Calculated properties

compound; space group; system; functional; shortest Cl-Si distance [Å]; shortest Cl-Ir distance [Å]; distance of Cl from the nearest ideal Si site (a vacated one) [Å]; length of Cl's hop [Å]
IrSi; Pnma; Cl migration by the interstitial mechanism, at the highest saddle for diffusion in three dimensions, Cl next to 2 Si and 2 Ir, host Si displaced off the lattice sites; r²SCAN; 2.06; 2.23; 1.54; 1.77